When ZnMn2Se4 (Fd-3m, cubic) (+1.5% axial strain along [001] at fixed cross-section) is calculated with PBE, the electronic density of states near the Fermi level (within about 0.4 eV) is 0.499 states/eV per atom, the spin polarisation in the vicinity of the Fermi level is 36.22 % and the maximum local spin moment is 3.673 Bohr magnetons.
When WCu9Al2 (P-3m1, trigonal) (under an applied pressure of 2.5 GPa) is calculated with LDA (VWN), the electronic density of states near the Fermi level (within about 0.4 eV) is 0.323 states/eV per atom.